DFT results

Ge2O5Sr [Cmce]; r²SCAN; shear modulus 67 GPa; modulus of elasticity 169 GPa
Be2Mg3N2O2 [R-3m]; HSE06; static dielectric constant 10.6
CaCu2Sn2Te4 [I-4m2]; r2SCAN+rVV10; formation energy -0.53 eV per atom
CdGe7Te8 [R3m]; r2SCAN+rVV10; mean atomic volume 27.2 Å^3/atom
Ba4P4Pt3Si16 [P-43n]; r2SCAN+rVV10; magnetic moment 0.00 Bohr magnetons per atom
Be2GaLiSe4 [I-4]; r2SCAN+rVV10; incompressibility 63 GPa
GePaTc [Pnma]; r²SCAN; shear modulus 54 GPa; modulus of elasticity 143 GPa
wurtzite ZnO [P63mc]; HSE06; Nv*K* (electrons, HSE06) 1; HSE06 conduction-band effective mass in the light-mass direction 0.25 m_0; effective mass m* of electrons along the axis of largest mass from the HSE06 hybrid functional 0.26 m_0; assured Nv*K* for electrons (HSE06) 1; assured electron DOS mass mde calculated with the HSE06 hybrid functional 0.25 m_0; smallest HSE06 direct gap between the first and second conduction bands near the band edge (up to 5 eV) 4.61 eV